First-principles data

Formula, Symmetry, System, Functional, Calculated minimum direct band gap [eV]
Al2CS, P3m1, "(11-20) surface, 5.2 Å film", HSE06@PBE, 1.627